Task: estimate the rev-vdW-DF2 result for Al(CH3)I2/Mo(110) (remark: a bond is so stretched that an adsorbate may be little more than its pieces; a pose with a barely broken bond is lower; some starts fell apart, so it may be short-lived).
Answer: shortest bond from adsorbate Al to surface Mo 2.66 Å, shortest bond from adsorbate I to surface Mo 2.79 Å, Al-C bond length within the adsorbate 1.97 Å, C-H bond length within the adsorbate 1.10 Å and Al-I bond length within the adsorbate 3.15 Å